Simulation summary

crystal, symmetry, system, theory, remark, result
ZnTi3CN, "P-3m1, no. 164", "Va_{N}^0, 48-atom cell", DFT (r2SCAN), -, mean outward shift of the defect site's first shell of neighbours 0.056 Å; largest shift of a host atom 0.059 Å
Fe3CrNb2, "R-3m, no. 166", "Va_{Cr}^0, 24-atom cell", DFT (r2SCAN), doubtful, mean outward shift of the defect site's first shell of neighbours -0.150 Å; largest shift of a host atom 0.170 Å
BiLa4Te7, "P-4m2, no. 115", "Va_{La}^0 (next to 9 Te), 24-atom cell", DFT (r2SCAN), -, mean outward shift of the defect site's first shell of neighbours 0.018 Å; largest shift of a host atom 0.142 Å
In2La5As, "I4/mcm, no. 140", "Va_{La}^0 (14-fold site), 32-atom cell", DFT (r2SCAN), -, mean outward shift of the defect site's first shell of neighbours -0.133 Å; largest shift of a host atom 0.385 Å
NbHf2TiC4, "R3m, no. 160", "Ti_{Nb}^0, 32-atom cell", DFT (r2SCAN), -, mean outward shift of the defect site's first shell of neighbours -0.016 Å; largest shift of a host atom 0.021 Å
Zn2BeMgO4, "I-42m, no. 121", "Va_{Zn}^0, 40-atom cell", DFT (r2SCAN), -, mean outward shift of the defect site's first shell of neighbours 0.157 Å; largest shift of a host atom 0.161 Å
silicon, "P2_1/m, no. 11", "Va_{Si}^0 (site 1 of 9), 36-atom cell", hybrid DFT (HSE06), "doubtful: the cell, or its vacuum, may be too small for this result", mean outward shift of the defect site's first shell of neighbours 0.196 Å; largest shift of a host atom 0.956 Å
ordered Sn0.5Si0.125Ge0.375, "Pmm2, no. 25", "Va_{Sn}^0 (site 4 of 4), 32-atom cell", DFT (r2SCAN), -, mean outward shift of the defect site's first shell of neighbours -0.656 Å; largest shift of a host atom 2.236 Å
ZrFeGa5, P4/mmm, "neutral Ga vacancy (12-fold site), 28-atom cell", DFT (r2SCAN), -, mean outward shift of the defect site's first shell of neighbours -0.030 Å; largest shift of a host atom 0.081 Å
AlB3N3As, "Pm, no. 6", "Va_{N}^0 (site 2 of 3), 32-atom cell", DFT (r2SCAN), doubtful: the result may have an error that comes from the set-up or the analysis, mean outward shift of the defect site's first shell of neighbours 0.165 Å
ordered InAs0.75Sb0.25, "P1, no. 1", "Va_{In}^0 (site 5 of 5), 32-atom cell", DFT (r2SCAN), -, mean outward shift of the defect site's first shell of neighbours -0.271 Å; largest shift of a host atom 0.344 Å
RhSr3N3, "P6_3/m, no. 176", "Va_{N}^0, 28-atom cell", DFT (r2SCAN), -, mean outward shift of the defect site's first shell of neighbours 0.093 Å; largest shift of a host atom 0.167 Å
ordered Mg0.75Hg0.25S, "Cmmm, no. 65", "Hg_{S}^0 (next to 2 Hg and 4 Mg), 32-atom cell", DFT (r2SCAN), -, mean outward shift of the defect site's first shell of neighbours 0.213 Å; largest shift of a host atom 0.348 Å
GaHf2C, "R-3m, no. 166", "Va_{Hf}^0, 28-atom cell", DFT (r2SCAN), -, mean outward shift of the defect site's first shell of neighbours 0.117 Å; largest shift of a host atom 0.117 Å
Y2Zn3Ge, Fmmm, "neutral Y vacancy (next to 4 Ge and 8 Zn), 36-atom cell", DFT (r2SCAN), -, mean outward shift of the defect site's first shell of neighbours -0.018 Å; largest shift of a host atom 0.094 Å
Ga5In2As6Sb, "Imm2, no. 44", "Va_{As}^0 (site 2 of 6), 28-atom cell", DFT (r2SCAN), -, mean outward shift of the defect site's first shell of neighbours -0.176 Å; largest shift of a host atom 0.760 Å